We ran r2SCAN+rVV10 on a single W atom adsorbed on Zr(0001) (remark: this method missed its lab check on barriers; the program warned about an electronic state; functionals disagree on its spin; the slab's magnetism may be an artefact) and found that its barrier for exchange with a surface atom is 0.450 eV.
When Ca incorporated on the Ce sublattice in fluorite CeO<sub>2</sub> is calculated with r2SCAN with HSE06 band edges (remark: a further charge may be stable), the highest stable charge is 1 e and the lowest stable charge is -2 e.
When a short-circuited V(111)/wurtzite AlN(0001)/V(111) capacitor (film: 8 cation layers, single domain, electrodes: BCC V strained to film, interfaces: abrupt) is calculated with r2SCAN+rVV10 (remark: not checked against measurements; an electrode reconstructed), the out-of-plane polarization in the film's middle as a share of the bulk's is 100 %.
When a freestanding (110)-oriented nonpolar Pbcn Hf<sub>0.5</sub>Zr<sub>0.5</sub>O<sub>2</sub> thin film with a thickness of 4 cation layers (orientation given in the axes of a 5.0 × 5.7 × 5.2 Å cell, Hf planes alternating with Zr planes, 2 H<sub>2</sub>O per surface, in-plane cell area 39 Å²) is calculated with r2SCAN+rVV10 (remark: not checked against measurements; sensitive to the arrangement of H; the k-mesh can miss a band edge), the electron affinity (from the bulk band edge, mean of both faces) is 2.21 eV.
When polar orthorhombic (Pca21) ZrO2 with Mg on 3.12% of the cation sites and Ta on 6.25% of the cation sites (stress-free, one quasi-random Zr29Ta2MgO64 cell, lowest unconstrained path found for polarization reversal in 32 formula units) is calculated with r²SCAN (remark: not checked against measurements), the switching barrier is 32.6 meV per formula unit.
When P substituting for Si at the coincidence interface of C54 TiSi<sub>2</sub>(001) with Ta-terminated WC-type TaN(0001) (one solute atom in 1.38 nm², cells matched 7:19 at the surfaces, in-plane twist 4.2°, TaN strains -1.2% and -1.8%, abc setting ordered shortest to longest) is calculated with RPBE (remark: not checked against measurements; an idealized interface, with no sites tried inside the TaN), the segregation energy from a substitutional site in bulk TiSi2 (negative if bound) (most stable site) is -0.66 eV.
We ran optB86b-vdW on an antiparallel GaSe-type AlSe/SnS<sub>2</sub> heterobilayer (AlSe on top) in AbC/BaaB stacking (stacking sequence read from the bottom up, capital letters denote anions, lattice-matched by strain) (remark: not checked against measurements) and found that its valence band maximum relative to the vacuum above is -5.990 eV and its conduction band minimum relative to the vacuum above is -5.398 eV.
We ran r²SCAN on Si at an interstitial site in cubic La<sub>2</sub>O<sub>3</sub> (Ia-3) (remark: this charge state isn't settled) and found that its Bader charge of the Si atom (defect charge +2) is 1.90 e and its Bader charge of the Si atom (defect charge 0) is 0.64 e.
When InAlP2 (P-4m2) with Si on 6.25% of the In sites (6.8×10²⁰ cm⁻³) (ordered alloy, periodic array of neutral dopants, at the undoped r2SCAN lattice, no spin-orbit coupling) is calculated with TASK on r2SCAN geometries (remark: not checked against measurements; the sampled k-points may miss some valleys), the Fermi level above the conduction band edge (undoped host with as many electrons in jellium) is 0.170 eV.
When La incorporated on the Al sublattice paired with Mg incorporated on the Al sublattice in alpha-Al<sub>2</sub>O<sub>3</sub> (charge 0, spin 1/2, about C1 symmetry, nucleus: Al with 6 O at 1.79 to 2.00 Å, 1.97 Å from the atom with the most spin) is calculated with HSE (remark: the isotropic part lacks core polarization), the isotropic ²⁷Al hyperfine coupling a is -14.4 MHz and the axial ²⁷Al hyperfine coupling b (A∥ = a + 2b) is 0.60 MHz.
When hydrogen interstitial near the heterointerface of an amorphous Al<sub>2</sub>O<sub>3</sub> film on amorphous SiO<sub>2</sub> (3.6 Å from interface 1 in a-SiO<sub>2</sub>, bonded to 1 O for q = +1 and to 1 Si for q = -1, E<sub>F</sub> at the VBM of a-Al<sub>2</sub>O<sub>3</sub>, relative to H<sub>2</sub> molecules) is calculated with r²SCAN (remark: one site in one model; not checked against measurements), the formation energy (charge 0) is 2.26 eV.
When an O atom (bonded to 2 In and 1 Ga; to 1 In and 2 Ga without the defect; 2.79 Å from the defect) at interstitial H (charge +1; as a hydroxyl; nearest metals In at 2.6 Å, In at 2.7 Å, In at 2.7 Å, Ga at 2.8 Å and In at 3.0 Å) in amorphous 3:2:1 indium-gallium-zinc oxide is calculated with HSE06 on r2SCAN geometries (remark: such values missed their lab check; a learned potential made the glass), the quadrupole coupling C_Q of ¹⁷O is 5.11 MHz.